DFT results

PBEsol run on Al2 In1 N6 Sc2 Y1 (Cm), +4.5% shear strain between [001] and [010] finished: energy relative to the unstrained cell = 11.05 meV/atom, shear stress = 7.136 GPa
r²SCAN run on WMo2Cr (F-43m), -1.5% biaxial strain in the (001) plane finished: energy relative to the unstrained cell = 12.13 meV/atom, mean in-plane stress, positive in tension = -9.259 GPa
r²SCAN run on F4 La2 S2 Sr1 (I4/mmm), +1% biaxial strain in the (001) plane, other dimensions held finished: energy relative to the unstrained cell = 2.377 meV/atom, mean in-plane stress, positive in tension = 2.041 GPa
PBEsol run on Al2 As1 Sb1 (P3m1), +1% biaxial strain in the (0001) plane, other dimensions held finished: energy relative to the unstrained cell = 2.316 meV/atom, mean in-plane stress, positive in tension = 1.422 GPa
PBEsol run on strontium calcium oxide (SrCaO4) (C2), -1.5% biaxial strain in the (001) plane finished: energy relative to the unstrained cell = 3.175 meV/atom, mean in-plane stress, positive in tension = -2.261 GPa
PET-MAD-S 1.6 (machine-learned potential) run on scandium aluminum nitride (Sc2AlN3) (I4/mmm), +0.75% uniaxial strain along [001] finished: energy relative to the unstrained cell = 0.621 meV/atom, uniaxial stress, positive in tension = 2.497 GPa
SevenNet-0 (machine-learned potential) run on magnesium copper oxide (MgCuO2) (Cmme), -1.5% uniaxial strain along [010] finished: energy relative to the unstrained cell = 1.310 meV/atom, uniaxial stress, positive in tension = -2.956 GPa
EAM (force field) run on intermetallic Ag8Al (I4/mmm), -3% biaxial strain in the (110) plane finished: energy relative to the unstrained cell = 9.322 meV/atom, mean in-plane stress, positive in tension = -3.204 GPa